Simulation summary

| Crystal | Case | Theory | Remark | Classical activation energy for hole capture at charge 0, from the CC diagram [eV] | Activation barrier for capture of a hole at charge 0, Marcus model [eV] |
|---|---|---|---|---|---|
| monoclinic hafnium dioxide | bismuth dopant on a hafnium site (Bi$_\text{Hf}$), net spin 0 μB at charge +1 and 1 μB at charge 0 | DD-r2SCAN | one charge is never the lowest (negative U); the host also self-traps holes; such barriers missed their lab check, and real ones can be far lower | 0.62 | 0.43 |